baddeleyite-type hafnium oxide, defect pair of a substitutional lutetium impurity at the hafnium site and a substitutional tantalum impurity at the hafnium site, charge +1, spin 1/2, about C1 symmetry, nucleus: O with 3 Hf at 2.06 to 2.16 Å, 2.65 Å from the atom with the most spin
functional: DD-PBE0 on HSE06 geometries
remark: the sign means little, as η is near 1
quadrupole coupling eQVzz/h of ¹⁷O: -1.12 MHz